Simulation summary

When an AuGeP$_2$(110) slab (I$\bar{4}$2d, tetragonal) (thickness t = 9.8 Å) is calculated with hybrid DFT (HSE06), the calculated E$_{gap}$ is 0.00 eV.
We ran hybrid DFT (HSE06) on a ZrY$_2$As$_3$(100) slab (I4/mmm, tetragonal) (thickness t = 8.0 Å) (remark: doubtful: it includes the strain energy of another functional's geometry) and found that its surface energy γ is 1.34 J m-2.
We ran r2SCAN+SOC on a CaSr$_2$BN$_3$(110) slab (P4/mmm, tetragonal) (thickness t = 7.8 Å) and found that its ionization potential is 2.86 eV.
We ran PET-OMAD-S (machine-learned potential) on the neutral Te vacancy (site 4 of 8) in Ge$_2$BiSb$_3$Te$_8$ (Cm, monoclinic) (42-atom supercell, elemental reference states) (remark: doubtful: it includes the strain energy of another functional's geometry) and found that its formation energy E$_f$ is 1.65 eV.
When a SnSrS$_2$(010) slab (P2$_1$/m, monoclinic) (thickness t = 8.3 Å) is calculated with HSE12s, the ionization potential is 4.79 eV.
We ran MS1 on a Sc$_8$Y(110) slab (I4/mmm, tetragonal) (thickness t = 6.9 Å) and found that its work function Φ is 2.82 eV.
We ran r2SCAN+D3(BJ) on a Sc-on-Ti substitution (site 2 of 2) in Ti$_2$Hf$_2$SSe$_7$ (P3m1, trigonal) (doped with 12.5% scandium) and found that its lattice parameter a is 3.655 Å, its c is 24.09 Å, its average nearest-neighbor distance at the 6-coordinate dopant site is 2.656 Å and its relative change in mean atomic volume is 0.096 %.
We ran HSE06+D3(BJ) on a neutral Te vacancy in TiTe (P4/nmm) (32-atom cell, Ti-rich) (remark: doubtful: it includes the strain energy of another functional's geometry) and found that its formation energy E$_f$ is 2.19 eV.
When an Au$_2$U(10$\bar{1}$0) slab (P6/mmm, hexagonal) (thickness t = 8.3 Å) is calculated with GAM (remark: not the ground state), the total magnetic moment per atom is 1.27 Bohr magnetons per atom.
We ran MGGAC on an Ir$_3$Hf$_2$Mg(110) slab (P4/mmm, tetragonal) (thickness t = 6.7 Å) and found that its work function Φ is 4.53 eV.
When Rh$_7$Cr (Fm$\bar{3}$m, cubic) is calculated with HSEsol, the mean density of states in a window of roughly ±0.4 eV centred on E$_F$ is 0.768 states/eV per atom, the spin polarisation of the electronic states near the Fermi level is 11.55 % and the largest single-site spin moment (m$_{max}$) is 3.350 Bohr magnetons.
When Zn$_4$YSr$_3$ (P4/mmm, tetragonal) is calculated with DFT-PBEsol, the atomic volume is 26.2 A^3/atom.
When a Pd-on-Sn substitution in NiAs-type CuSn (substitution level 1/16) is calculated with DFT (LDA) (remark: doubtful: it includes the strain energy of another functional's geometry), the substitution energy is 0.66 eV.
We ran PET-OMAD-S (machine-learned potential) on LaMoN2 (P4/mmm) and found that its arithmetic mean of the Voigt and Reuss shear moduli is 88.48 GPa, its Hill-averaged Young's modulus is 221.8 GPa, its Poisson's ratio (Hill) is 0.253, its longitudinal acoustic velocity (polycrystalline average) is 5.900 km/s, its transverse wave speed c$_T$ in a polycrystalline solid is 3.391 km/s and its elastic Debye temperature θ$_D$ is 463.2 K.
When a HgCd$_4$SeTe$_4$(100) slab (Imm2, orthorhombic) (thickness t = 9.1 Å) is calculated with HSE12 (remark: doubtful: it includes the strain energy of another functional's geometry), the surface energy γ is 0.21 J m-2.
When the neutral Mg vacancy (next to 1 In, 7 Mg and 5 Zn) in InZnMg$_3$ (C2/m, monoclinic) (30-atom supercell, elemental reference states) is calculated with DFT (LDA) (remark: doubtful: it includes the strain energy of another functional's geometry), the formation energy E$_f$ is 0.94 eV.